DFT results

cubic Mg$_2$Si (ε$_{biax}$ = +1% in the (111) plane) was studied in TM, where its energy relative to the unstrained cell equals 1.779 meV/atom and its mean in-plane stress, positive in tension equals 1.366 GPa.

YRh$_2$GeAs [I4mm, No. 107] was studied in MACE-MPA-0 (machine-learned potential), where its shear modulus (Hill average) equals 42.55 GPa, its Young's modulus (Hill average) equals 114.6 GPa, its elastic constant C11 equals 195.4 GPa, its elastic constant C12 equals 76.46 GPa, its elastic constant C13 equals 97.54 GPa and its elastic constant C33 equals 185.1 GPa.